Computed values

DFT (r2SCAN) run on Ga3AlP4 (P-43m), point defect Mo_Al, an ordered alloy finished: Bader charge of the Mo atom in charge state +1 = 1.08 e, Bader charge of the Mo atom in charge state 0 = 0.95 e, Bader charge of the Mo atom in charge state -1 = 0.81 e